Calculated properties

Zn4Be6Ge3Si7N20 [#6]; an optimally tuned hybrid (PBE-based, with a spin-orbit correction); theoretical lowest direct band gap minus fundamental band gap from the optimally tuned hybrid: 0.00 eV
NbAl2 [#65]; DFT-r2SCAN; K_0: 136 GPa
IrSiS [#14]; r²SCANh; theoretical band gap: 1.83 eV
Mg3Ni2 [#127], (221) surface, no spin; DFT-r2SCAN; work function: 3.71 eV
CsMgBi [#129]; G0W0 from r²SCAN (with r²SCAN's spin-orbit coupling added); theoretical G0W0+SOC direct band gap: 1.01 eV; theoretical minimum direct gap minus fundamental gap from G0W0 with spin-orbit coupling: 0.11 eV
Sr2GeO4 [I4/mmm]; DFT-HSE06; theoretical band gap: 4.59 eV
LiCu3AlSbO6 [#15]; DFT-r2SCAN; average volume per atom: 11.0 Å^3/atom
PbTe [#194]; HSE06 with spin-orbit coupling; HSE06 band gap including spin–orbit coupling: 0.41 eV; E_inv (HSE06, negative for inverted bands): 0.41 eV
K3SbO4 [#13]; r²SCAN+rVV10; crystallographic density D_x: 3.96 g/cm^3; formation energy ΔE_cp relative to the most competing phases: 25 meV per atom; cohesive energy of the solid: 3.88 eV/atom
LiThPtIn [#216]; DFT-r2SCAN; shear modulus of elasticity: 46 GPa; Young's modulus (Y): 121 GPa
Ta3WNi2N [Fd-3m], (111) surface, no spin; DFT-PBEsol; surface energy σ: 2.99 J/m²
Ti2TaC3 [#129], (001) surface; DFT-r2SCAN (remark: on (001), next to C and Ta); activation barrier E_a for dissociative adsorption of H2(g) calculated with the r2SCAN functional: 0.84 eV; r²SCAN barrier height ΔE‡ for dissociating adsorbed H2: 0.90 eV; r2SCAN transition-state energy for H2 dissociation: 0.84 eV; r2SCAN dissociative adsorption energy of H2 (adjacent fragments): 0.76 eV